DFT results

Within DFT-PBEsol, YLiO2 (R-3m, #166) is found to have a C44 of -1.47 GPa and a median optical transition energy of 8.410 eV.
HfNi2Ge (P63/mmc, #194) was studied in MACE-MPA-0 (machine-learned potential), where its C44 equals 78.28 GPa, its Poisson's ratio (Voigt–Reuss–Hill average) equals 0.288, its vL (polycrystal) equals 5.168 km/s, its isotropic aggregate VS equals 2.821 km/s and its Debye characteristic temperature from elastic data equals 386.3 K.
KTlGe2Br6 (R3, #146) was studied in MACE-MPA-0 (machine-learned potential), where its C44 equals 5.43 GPa, its Poisson's ratio (Voigt–Reuss–Hill average) equals 0.289, its vL (polycrystal) equals 1.705 km/s, its isotropic aggregate VS equals 0.928 km/s and its Debye characteristic temperature from elastic data equals 91.11 K.
Within PET-MAD-S 1.6 (machine-learned potential), BaGa3Si (I4mm) is found to have a C44 of 42.82 GPa, a Poisson's ratio (Voigt–Reuss–Hill average) of 0.281, a vL (polycrystal) of 3.937 km/s, an isotropic aggregate VS of 2.171 km/s and a Debye characteristic temperature from elastic data of 257.9 K.
CaSiSeO6 (P312, #149) was studied in SevenNet-0 (machine-learned potential), where its C44 equals 44.77 GPa, its Poisson's ratio (Voigt–Reuss–Hill average) equals 0.275, its vL (polycrystal) equals 7.281 km/s, its isotropic aggregate VS equals 4.057 km/s and its Debye characteristic temperature from elastic data equals 598.2 K.
Within PET-OMat-S (machine-learned potential), Sc2HfAg (P4/mmm, #123) is found to have a C44 of 50.24 GPa, a Poisson's ratio (Voigt–Reuss–Hill average) of 0.297, a vL (polycrystal) of 4.038 km/s, an isotropic aggregate VS of 2.169 km/s and a Debye characteristic temperature from elastic data of 258.4 K.
Fe7Ni (R-3m, #166) was studied in EAM (force field), where its C44 equals 62.60 GPa, its Poisson's ratio (Voigt–Reuss–Hill average) equals 0.307, its vL (polycrystal) equals 5.734 km/s, its isotropic aggregate VS equals 3.025 km/s and its Debye characteristic temperature from elastic data equals 443.3 K.
Within PET-OMAD-S (machine-learned potential), HfPtPdAg (I-4m2, #119) is found to have a C44 of 100.4 GPa, a Poisson's ratio (Voigt–Reuss–Hill average) of 0.318, a vL (polycrystal) of 4.341 km/s, an isotropic aggregate VS of 2.243 km/s and a Debye characteristic temperature from elastic data of 295.6 K.
K2AgIrCl6 (P-3m1, #164) was studied in PET-OMat-S (machine-learned potential), where its C44 equals 0.85 GPa, its Poisson's ratio (Voigt–Reuss–Hill average) equals 0.380, its vL (polycrystal) equals 2.115 km/s, its isotropic aggregate VS equals 0.929 km/s and its Debye characteristic temperature from elastic data equals 101.1 K.
Within DFT-PBEsol, Ti2NbCu (Fm-3m, #225) is found to have a C44 of 71.45 GPa, an intraband plasma frequency ωp (isotropic average) of 3.797 eV, a directionally averaged resistivity–mean free path product of 10.39 10⁻¹⁶ Ω m², a Poisson's ratio (Voigt–Reuss–Hill average) of 0.317, a vL (polycrystal) of 5.729 km/s and an isotropic aggregate VS of 2.964 km/s.
AgCuSn (P-6m2, #187) was studied in SevenNet-0 (machine-learned potential), where its C44 equals 2.26 GPa and its Poisson's ratio (Voigt–Reuss–Hill average) equals 0.470.
Within PET-OMat-S (machine-learned potential), Ti6Mn4CoPd (I4/mmm) is found to have a C44 of 45.32 GPa, a Poisson's ratio (Voigt–Reuss–Hill average) of 0.342, a vL (polycrystal) of 6.035 km/s, an isotropic aggregate VS of 2.959 km/s and a Debye characteristic temperature from elastic data of 414.3 K.
Ti2MoNi (P4/mmm, #123) was studied in PET-OMAD-S (machine-learned potential), where its C44 equals 37.48 GPa, its Poisson's ratio (Voigt–Reuss–Hill average) equals 0.360, its vL (polycrystal) equals 5.581 km/s, its isotropic aggregate VS equals 2.608 km/s and its Debye characteristic temperature from elastic data equals 360.8 K.
Mg2Mn2S3Se (R3m, #160) was studied in PET-OMat-S (machine-learned potential) (remark: not the ground state), where its C44 equals 15.35 GPa, its Poisson's ratio (Voigt–Reuss–Hill average) equals 0.353, its vL (polycrystal) equals 5.160 km/s, its isotropic aggregate VS equals 2.460 km/s and its Debye characteristic temperature from elastic data equals 287.7 K.
Cd3Hg2Zn2Te7 (R3m, #160) was studied in DFT-PBEsol, where its C44 equals 13.76 GPa, its Poisson's ratio (Voigt–Reuss–Hill average) equals 0.338, its vL (polycrystal) equals 3.154 km/s, its isotropic aggregate VS equals 1.559 km/s and its Debye characteristic temperature from elastic data equals 163.4 K.
Within DFT-PBEsol, In5Ga2P3As4 (R3m, #160) is found to have a C44 of 27.73 GPa, a Poisson's ratio (Voigt–Reuss–Hill average) of 0.287, a calculated Vickers hardness (empirical relation) of 4.662 GPa, a vL (polycrystal) of 4.476 km/s, an isotropic aggregate VS of 2.446 km/s and a Debye characteristic temperature from elastic data of 276.2 K.
Within PET-OMAD-S (machine-learned potential), TiTaNb2C2 (P3m1) is found to have a C44 of 46.18 GPa, a Poisson's ratio (Voigt–Reuss–Hill average) of 0.326, a vL (polycrystal) of 5.590 km/s, an isotropic aggregate VS of 2.839 km/s and a Debye characteristic temperature from elastic data of 397.8 K.
Within PET-OMAD-S (machine-learned potential), AuLiCu2 (P4/mmm) is found to have a C44 of 63.48 GPa, a Poisson's ratio (Voigt–Reuss–Hill average) of 0.319, a vL (polycrystal) of 4.010 km/s, an isotropic aggregate VS of 2.065 km/s and a Debye characteristic temperature from elastic data of 294.3 K.
LaRu2Si2N (I4/mmm, #139) was studied in PET-OMat-S (machine-learned potential), where its C44 equals 53.71 GPa, its Poisson's ratio (Voigt–Reuss–Hill average) equals 0.349, its vL (polycrystal) equals 5.841 km/s, its isotropic aggregate VS equals 2.810 km/s and its Debye characteristic temperature from elastic data equals 371.4 K.
Sc2In2S (R-3m) was studied in PET-MAD-S 1.6 (machine-learned potential), where its C44 equals 13.01 GPa, its Poisson's ratio (Voigt–Reuss–Hill average) equals 0.334, its vL (polycrystal) equals 4.295 km/s, its isotropic aggregate VS equals 2.147 km/s and its Debye characteristic temperature from elastic data equals 254.6 K.
Within PET-OMat-S (machine-learned potential), YScCS (R3m, #160) is found to have a C44 of 81.29 GPa, a Poisson's ratio (Voigt–Reuss–Hill average) of 0.215, a vL (polycrystal) of 7.023 km/s, an isotropic aggregate VS of 4.231 km/s and a Debye characteristic temperature from elastic data of 540.0 K.
Within MACE-MPA-0 (machine-learned potential), Sr2CaInN (P4/mmm, #123) is found to have a C44 of 30.13 GPa, a Poisson's ratio (Voigt–Reuss–Hill average) of 0.254, a vL (polycrystal) of 4.216 km/s, an isotropic aggregate VS of 2.421 km/s and a Debye characteristic temperature from elastic data of 261.8 K.
Hf3TiBi2P2 (P3m1, #156) was studied in PET-OMAD-S (machine-learned potential), where its C44 equals 100.2 GPa, its Poisson's ratio (Voigt–Reuss–Hill average) equals 0.279, its vL (polycrystal) equals 4.201 km/s, its isotropic aggregate VS equals 2.326 km/s and its Debye characteristic temperature from elastic data equals 283.7 K.
Sr3Sc2O6 (I4/mmm, #139) was studied in SevenNet-0 (machine-learned potential), where its C44 equals 46.80 GPa, its Poisson's ratio (Voigt–Reuss–Hill average) equals 0.301, its vL (polycrystal) equals 6.153 km/s, its isotropic aggregate VS equals 3.281 km/s and its Debye characteristic temperature from elastic data equals 437.9 K.